Simulation summary

r2SCAN predicts that LaPd (space group Pnma) has a D_calc of 7.98 g/cm^3, an energy above the lowest-energy combination of other phases of -55 meV per atom, a cohesive energy (E_coh) of 4.86 eV atom⁻¹ and a total DOS at the Fermi energy of 0.64 per eV per atom.

r2SCAN gives DyCuSi₃ (space group I4mm) a D_calc of 6.25 g/cm^3 and a total DOS at the Fermi energy of 0.343 per eV per atom.

r2SCAN predicts that HfInB (space group P3̄m1) has a D_calc of 10.32 g/cm^3, a cohesive energy (E_coh) of 5.56 eV atom⁻¹ and a total DOS at the Fermi energy of 0.469 per eV per atom.

r2SCAN+rVV10 predicts that GeTe₃ (space group C2/m) has a D_calc of 6.52 g/cm^3, an energy above the lowest-energy combination of other phases of 71 meV per atom, a cohesive energy (E_coh) of 2.84 eV atom⁻¹ and a total DOS at the Fermi energy of 0.44 per eV per atom.

r2SCAN predicts that AcNiGaGe₂ (space group I4mm) has a D_calc of 8.45 g/cm^3, an energy above the lowest-energy combination of other phases of 6 meV per atom, a cohesive energy (E_coh) of 4.38 eV atom⁻¹ and a total DOS at the Fermi energy of 0.39 per eV per atom.

r2SCAN gives MgPtBi (space group F4̄3m) a D_calc of 10.53 g/cm^3, a cohesive energy (E_coh) of 3.83 eV atom⁻¹ and a total DOS at the Fermi energy of 0.37 per eV per atom.

r2SCAN+rVV10 predicts that BaPb(OH)₄ (space group P2) has a D_calc of 5.26 g/cm^3 and a cohesive energy (E_coh) of 4.10 eV atom⁻¹.

r2SCAN predicts that SrCu₅ (space group Cmcm) has a D_calc of 6.93 g/cm^3, a cohesive energy (E_coh) of 3.55 eV atom⁻¹ and a total DOS at the Fermi energy of 0.331 per eV per atom.